First-principles data

BaFe2GeSe6 (No. 2) by DFT (r2SCAN) → calculated energy band gap 0.30 eV
LaNbF7 (P-1) by r2SCAN+rVV10 → formation energy per atom -3.81 eV/atom
magnesium cyanamide (No. 63) by r2SCAN+rVV10, harmonic → min ω_opt(Γ) (r2SCAN, < 0 if imaginary) 9 cm⁻¹, maximum Γ-point phonon frequency ω_max (r²SCAN, no non-analytic term correction) 2252 cm⁻¹, DFT (r2SCAN) frequency of the lowest-lying period-doubling lattice mode (imaginary taken as negative) 6 cm⁻¹, frequency of the leading phonon instability in r²SCAN (negative, 0 if no mode is unstable) 0 cm⁻¹, maximum phonon frequency (r2SCAN) 2284 cm⁻¹, centre of gravity of the r²SCAN vibrational density of states 598 cm⁻¹
Ca2La6YNi3N9 (C2/m) by DFT (r2SCAN) → cell volume per atom 16.8 Å^3/atom